Computed values

a single Pt adatom on 4H-SiC(0001), with one H on each top Si atom by transition-state theory on HSE06//r2SCAN+rVV10 with r2SCAN+rVV10's prefactor (remark: the same calculation in r2SCAN+rVV10 missed its lab check on barriers; it has partly or wholly broken a bond of the surface) -> rate constant k_hop(25 °C) per path, easiest direction 5.3e+07 s⁻¹, rate constant k_hop(100 °C) per path, easiest direction 4.5e+08 s⁻¹, rate constant k_hop(250 °C) per path, easiest direction 5e+09 s⁻¹, rate constant k_hop(400 °C) per path, easiest direction 1.9e+10 s⁻¹
a single W adatom on Mo(110) with Ir in a quarter of its top layer by transition-state theory on PBEsol with r2SCAN+rVV10's prefactor (remark: not checked against measurements; the added element's arrangement is assumed) -> rate constant k_hop(25 °C) per path, easiest direction 1.6e-11 s⁻¹, rate constant k_hop(100 °C) per path, easiest direction 7.5e-07 s⁻¹, rate constant k_hop(250 °C) per path, easiest direction 0.16 s⁻¹, rate constant k_hop(400 °C) per path, easiest direction 140 s⁻¹